We ran r2SCAN on the point defect V_Nb[0] (14-fold site) in Nb8Pd (No. 139) (simulation box of 27 atoms) (remark: doubtful: the result may have an error that comes from the set-up or the analysis) and found that its mean outward relaxation of the nearest neighbours around the defect is -0.027 Å.
When W2Re2SSe7 (P1) is calculated with r2SCAN+rVV10, the a-axis length is 3.244 Å, the unit-cell parameter b is 5.721 Å and the unit-cell parameter c is 13.44 Å.
When Ga2TeSe (Pnma) is calculated with PET-OMat-S+D3(BJ) (machine-learned potential), the formation enthalpy is -0.42 eV/atom.
We ran HSE06 on Nb2Rh3Zn(110) surface (No. 123) (8.1 Å thick layer) and found that its workfunction is 4.51 eV.
When Ca5MgS6 (C2/m) is calculated with HSE06, the calculated largest Eg near the Fermi energy is 3.533 eV and the calculated highest occupied to lowest unoccupied eigenvalue gap is 3.533 eV.
When LaRuIn (No. 189) is calculated with r2SCAN+SOC, the N(E) within ~0.2 eV of EF is 0.692 states/eV per atom.
We ran HSE06 on the point defect V_Zr[0] in ordered Zr0.4Ti0.6C (No. 166) (supercell size: 40 atoms, reference: pure elements) (remark: doubtful: it includes the strain energy of another functional's geometry) and found that its formation energy is 10.36 eV.
As measured, Ga0.6Al0.4As (alloy, F-43m) has a band gap of 1.92 eV (film, 296 K, band-edge photoluminescence peak energy, composition by AES). We ran HSE06 on the point defect In_Ga (site 2 of 2) in ordered Ga0.6Al0.4As (No. 8) (1-in-9 replacement) and found that its calculated largest Eg near the Fermi energy is 1.839 eV and its calculated highest occupied to lowest unoccupied eigenvalue gap is 1.839 eV.